According to DFT (PBE), CuInTe$_{2}$ [P4/mmm, tetragonal] (remark: doubtful: it includes the strain energy of another functional's geometry) has an E − E(I$\bar{4}$2d) of 244.8 meV atom⁻¹.

According to r2SCAN meta-GGA, GeS$_{2}$ [P6$_{3}$/mmc, hexagonal] (remark: doubtful: it includes the strain energy of another functional's geometry) has an E − E(I$\bar{4}$2d) of 551.6 meV atom⁻¹.

According to PET-OMat-S (machine-learned potential), AgGaO$_{2}$ [R3m, rhombohedral] has an E − E(I$\bar{4}$2d) of 15.44 meV atom⁻¹.

At the non-SCC DFTB (tight binding) level, low cristobalite (SiO$_{2}$) shows an E − E(I$\bar{4}$2d) of 0.630 meV atom⁻¹.

According to rSCAN, ZnGeAs$_{2}$ [P$\bar{4}$m2, tetragonal] (remark: doubtful: it includes the strain energy of another functional's geometry) has an E − E(I$\bar{4}$2d) of 28.58 meV atom⁻¹.

According to DFT (PBEsol), AgAlS$_{2}$ [P3m1, trigonal] has an E − E(I$\bar{4}$2d) of 28.83 meV atom⁻¹.

According to PBE+D3, CuInS2 [P3m1] has an E − E(I$\bar{4}$2d) of 86.99 meV atom⁻¹.

At the DFT (PBE) level, chalcopyrite CuGaS$_{2}$ [I$\bar{4}$2d, tetragonal] (started as Cc) shows an E − E(I$\bar{4}$2d) of 0.000 meV atom⁻¹.